BaGe$_3$ [P6$_3$/mmc, No. 194] by DFT (r2SCAN) -> enthalpy of formation -0.4 eV atom⁻¹
LiTaN$_2$ [I4$_1$/amd, No. 141] by DFT (r2SCAN) -> enthalpy of formation -1.3 eV atom⁻¹
RuPdAl$_2$ [Fm$\bar{3}$m, No. 225] by DFT-PBEsol -> enthalpy of formation -0.8 eV atom⁻¹
Na2Au [Cmcm] by DFT (r2SCAN) -> enthalpy of formation -0.1 eV atom⁻¹
Nb$_{10}$O$_{23}$I$_4$ [Cmm2, No. 35] by r2SCAN+rVV10 -> enthalpy of formation -2.6 eV atom⁻¹
K$_2$BaNb$_3$O$_9$ [P4/mmm, No. 123] by DFT (r2SCAN) -> enthalpy of formation -2.9 eV atom⁻¹
KSn$_2$SbTe [R3m, No. 160] by r2SCAN+rVV10 -> enthalpy of formation -0.4 eV atom⁻¹
Ag$_2$FeGaTe$_4$ [P$\bar{4}$m2, No. 115] by r2SCAN+rVV10 -> enthalpy of formation -0.1 eV atom⁻¹
NbMn2B4 [Immm] by DFT (r2SCAN) -> enthalpy of formation -0.6 eV atom⁻¹
NaPdSi [P4/nmm, No. 129] by DFT (r2SCAN) -> enthalpy of formation -0.4 eV atom⁻¹
BaCaPt [Pnma, No. 62] by DFT-PBEsol -> enthalpy of formation -0.6 eV atom⁻¹
Mg2BiBr [R-3m] by DFT (r2SCAN) -> enthalpy of formation -0.7 eV atom⁻¹